At the r²SCAN+rVV10 level, tetragonal (P42/nmc) Hf0.5Zr0.5O2 with Si on 6.25% of the cation sites and uncompensated vacancies on 1.56% of the O sites (stress-free, one quasi-random Hf15Zr15Si2O63 cell) (remark: the tetragonal cell is distorted, and is tetragonal only on average) shows a density of 8.028 g/cm³.
According to r2SCAN meta-GGA, an O atom (bonded to 1 In, 1 Ga and 2 Zn; 3.69 Å from the defect) at an O vacancy holding one H (charge +1; as H on metal; the missing O was bonded to 1 In, 1 Ga and 1 Zn; nearest metals In at 1.7 Å, Ga at 2.1 Å, Zn at 2.2 Å, Zn at 2.8 Å and Ga at 3.0 Å) in InGaZnO4 quenched into the amorphous state at 3 K ps⁻¹ (remark: not checked against measurements; a learned potential made the glass; without the cell's charged background, about 0.2 eV higher per unit of positive charge; with the core hole its sign may differ) has an initial-state O 1s binding-energy shift (relative to its element's mean in the defect-free film) of 0.20 eV and an initial-state O 1s binding-energy shift (relative to the same atom without the defect) of -0.13 eV.
At the r2SCAN meta-GGA level, an O atom (bonded to 3 In and 1 Zn; 3.07 Å from the defect) at an O vacancy (charge +2; the missing O was bonded to 3 In and 1 Zn; nearest metals In at 2.1 Å, In at 2.4 Å, Zn at 2.5 Å, In at 2.8 Å and Zn at 3.1 Å) in a-In–Ga–Zn–O with cation ratio In:Ga:Zn = 2:1:1 (remark: not checked against measurements; a learned potential made the glass; includes a lasting rearrangement of the glass; without the cell's charged background, about 0.2 eV higher per unit of positive charge; with the core hole its sign may differ) shows an initial-state O 1s binding-energy shift (relative to its element's mean in the defect-free film) of 0.28 eV and an initial-state O 1s binding-energy shift (relative to the same atom without the defect) of 0.13 eV.
According to r2SCAN meta-GGA, a freestanding 0.92 nm (111) film of TiAl (titanium aluminide) (space group P4/mmm, #123) (4 atomic monolayers, 4-atom cell indexing) (remark: magnetic here, unlike the bulk, perhaps spuriously) has a relaxed interlayer spacing (layers 1 and 2 from the top) of 2.305 Å, a relaxed interlayer spacing (layers 2 and 3 from the top) of 2.321 Å and a relaxed interlayer spacing (layers 3 and 4 from the top) of 2.305 Å.